{"compound": "Y3Pt4Al2", "space_group": "C2/m, No. 12", "method": "r2SCAN", "average Bader charge of Y [e]": 1.77, "average Bader charge of Pt [e]": -2.19, "average Bader charge of Al [e]": 1.72}
{"compound": "KVO2(SO4)", "space_group": "P2_12_12_1, No. 19", "method": "r2SCAN", "average Bader charge of K [e]": 0.91, "average Bader charge of V [e]": 2.31, "average Bader charge of S [e]": 4.05, "average Bader charge of O [e]": -1.21}
{"compound": "Ti2Pd3Al", "space_group": "Cmmm, No. 65", "method": "r2SCAN", "average Bader charge of Ti [e]": 1.34, "average Bader charge of Pd [e]": -1.46, "average Bader charge of Al [e]": 1.70}
{"compound": "Co2Ni3Rh", "space_group": "C2/m", "method": "r2SCAN", "average Bader charge of Co [e]": 0.19, "average Bader charge of Ni [e]": -0.01, "average Bader charge of Rh [e]": -0.35}
{"compound": "V2PtN", "space_group": "R-3m, No. 166", "method": "r2SCAN", "average Bader charge of V [e]": 1.38, "average Bader charge of Pt [e]": -1.02, "average Bader charge of N [e]": -1.75}
{"compound": "Y2Pt2Ga", "space_group": "Immm, No. 71", "method": "r2SCAN", "average Bader charge of Y [e]": 1.72, "average Bader charge of Pt [e]": -1.64, "average Bader charge of Ga [e]": -0.17}
{"compound": "Pb4SnSe5", "space_group": "R-3m, No. 166", "method": "r²SCAN+rVV10", "average Bader charge of Pb [e]": 0.94, "average Bader charge of Sn [e]": 0.95, "average Bader charge of Se [e]": -0.94}
{"compound": "TlCuZrTe2Se", "space_group": "Cmcm, No. 63", "method": "r²SCAN+rVV10", "average Bader charge of Tl [e]": 0.56, "average Bader charge of Cu [e]": 0.23, "average Bader charge of Zr [e]": 1.84, "average Bader charge of Te [e]": -0.82, "average Bader charge of Se [e]": -0.99}
{"compound": "Y2GaAlGe", "space_group": "Pmmn, No. 59", "method": "r2SCAN", "average Bader charge of Y [e]": 1.62, "average Bader charge of Ga [e]": -1.87, "average Bader charge of Al [e]": 0.83, "average Bader charge of Ge [e]": -2.20}
{"compound": "Ca3Rh2Ga3", "space_group": "Pnma", "method": "r2SCAN", "average Bader charge of Ca [e]": 1.36, "average Bader charge of Rh [e]": -1.42, "average Bader charge of Ga [e]": -0.42}
{"compound": "ZrPdAl2", "space_group": "P4/mmm, No. 123", "method": "r2SCAN", "average Bader charge of Zr [e]": 0.78, "average Bader charge of Pd [e]": -2.02, "average Bader charge of Al [e]": 0.62}
{"compound": "YSc2Mg", "space_group": "I4/mmm, No. 139", "method": "r2SCAN", "average Bader charge of Mg [e]": -0.72}
{"compound": "La2Cu5Ga3", "space_group": "Ibam, No. 72", "method": "r2SCAN", "average Bader charge of La [e]": 1.53, "average Bader charge of Cu [e]": -0.46, "average Bader charge of Ga [e]": -0.26}
{"compound": "Mg6Sn3Bi", "space_group": "Cmc21", "method": "r2SCAN", "average Bader charge of Mg [e]": 1.47, "average Bader charge of Sn [e]": -2.30, "average Bader charge of Bi [e]": -1.92}
{"compound": "MgNbZn6", "space_group": "P4/mmm, No. 123", "method": "r2SCAN", "average Bader charge of Mg [e]": 1.59, "average Bader charge of Nb [e]": 0.77, "average Bader charge of Zn [e]": -0.39}
{"compound": "Na2AgRhF8", "space_group": "Cmmm", "method": "r2SCAN", "average Bader charge of Na [e]": 0.91, "average Bader charge of Ag [e]": 1.25, "average Bader charge of Rh [e]": 2.05, "average Bader charge of F [e]": -0.64}
{"compound": "Ca2YScSe4", "space_group": "P2/m, No. 10", "method": "r2SCAN", "average Bader charge of Ca [e]": 1.43, "average Bader charge of Y [e]": 1.78, "average Bader charge of Sc [e]": 1.62, "average Bader charge of Se [e]": -1.56}
{"compound": "BaCa2RhO5", "space_group": "Immm, No. 71", "method": "r2SCAN", "average Bader charge of Ba [e]": 1.56, "average Bader charge of Ca [e]": 1.56, "average Bader charge of Rh [e]": 1.58, "average Bader charge of O [e]": -1.25}
{"compound": "Ca8Pt2Bi", "space_group": "C2/m, No. 12", "method": "r2SCAN", "average Bader charge of Ca [e]": 1.18, "average Bader charge of Pt [e]": -3.53, "average Bader charge of Bi [e]": -2.38}
{"compound": "SrSc4O6", "space_group": "Cmcm, No. 63", "method": "r2SCAN", "average Bader charge of Sr [e]": 1.56, "average Bader charge of Sc [e]": 1.84, "average Bader charge of O [e]": -1.49}
{"compound": "Li2Ta3N5", "space_group": "C2/m", "method": "r2SCAN", "average Bader charge of Li [e]": 0.88, "average Bader charge of Ta [e]": 2.40, "average Bader charge of N [e]": -1.79}
{"compound": "Sr3Ag4Ge2", "space_group": "C2/m, No. 12", "method": "r2SCAN", "average Bader charge of Sr [e]": 1.42, "average Bader charge of Ag [e]": -0.62, "average Bader charge of Ge [e]": -0.89}
{"compound": "UTc2Cu", "space_group": "P4/mmm, No. 123", "method": "r2SCAN", "average Bader charge of U [e]": 0.90, "average Bader charge of Tc [e]": -0.29, "average Bader charge of Cu [e]": -0.33}
{"compound": "Sc3Ni2Ir", "space_group": "P-3m1, No. 164", "method": "r2SCAN", "average Bader charge of Sc [e]": 1.54, "average Bader charge of Ni [e]": -1.20, "average Bader charge of Ir [e]": -2.22}
{"compound": "FeNi14P", "space_group": "P4/mmm, No. 123", "method": "r2SCAN", "average Bader charge of Fe [e]": 0.51, "average Bader charge of Ni [e]": -0.01, "average Bader charge of P [e]": -0.39}
{"compound": "Sr4RhCu3", "space_group": "Pmm2, No. 25", "method": "r2SCAN", "average Bader charge of Sr [e]": 1.23, "average Bader charge of Rh [e]": -1.63, "average Bader charge of Cu [e]": -1.10}
{"compound": "La2NiRuB2N2", "space_group": "P-4m2, No. 115", "method": "r2SCAN", "average Bader charge of La [e]": 1.75, "average Bader charge of Ni [e]": -0.16, "average Bader charge of Ru [e]": -0.43, "average Bader charge of B [e]": 0.55, "average Bader charge of N [e]": -2.00}
{"compound": "Ca2LaNi8Pt", "space_group": "R-3m", "method": "r2SCAN", "average Bader charge of Ca [e]": 1.30, "average Bader charge of La [e]": 1.42, "average Bader charge of Ni [e]": -0.34, "average Bader charge of Pt [e]": -1.30}
{"compound": "LiLu(CN2)2", "space_group": "Pbcn, No. 60", "method": "r2SCAN", "average Bader charge of Li [e]": 0.92, "average Bader charge of Lu [e]": 2.19, "average Bader charge of C [e]": 1.79, "average Bader charge of N [e]": -1.67}
{"compound": "EuAu2(SO4)4", "space_group": "C2/m, No. 12", "method": "r2SCAN", "average Bader charge of Eu [e]": 2.14, "average Bader charge of Au [e]": 1.24, "average Bader charge of S [e]": 4.07, "average Bader charge of O [e]": -1.30}
{"compound": "Na2SmBiSe4", "space_group": "P2/m", "method": "r²SCAN+rVV10", "average Bader charge of Na [e]": 0.86, "average Bader charge of Sm [e]": 1.88, "average Bader charge of Bi [e]": 1.20, "average Bader charge of Se [e]": -1.20}
{"compound": "HfZrPtCu", "space_group": "Amm2", "method": "r2SCAN", "average Bader charge of Hf [e]": 1.68, "average Bader charge of Zr [e]": 1.58, "average Bader charge of Pt [e]": -2.08, "average Bader charge of Cu [e]": -1.18}